First-principles data

Q: What does the Bethe-Salpeter equation (on r2SCAN's bands) give for Ag(NH3)Br in P21/m?
A: The total oscillator strength of the lowest bright exciton is 0.50 per nm³, the exciton singlet–triplet splitting is 429.1 meV, the lowest singlet exciton binding energy from the Bethe–Salpeter equation is 0.548 eV and the first bright exciton energy above S1 is 65 meV.

As measured, NaBi (P4/mmm) has a superconducting temperature of 2.2 K (half of normal resistance lost).
Q: What does isotropic Eliashberg theory in PBEsol give for CuAu-type NaBi?
A: The superconducting Tc within the isotropic approximation to Eliashberg theory is 2.5 K.

Q: What does r2SCAN meta-GGA give for NaSrHg2Sn2 in P-6m2?
A: The D_calc is 7.65 g/cm^3, the energy relative to the most stable decomposition products is 3 meV/atom, the cohesive energy is 2.16 eV atom⁻¹ and the total density of states (TDOS) at EF is 0.40 per eV per atom.

Task: estimate the r2SCAN meta-GGA result for La3P2I in Immm.
Answer: bulk resistivity at room temperature 26.7 uOhm cm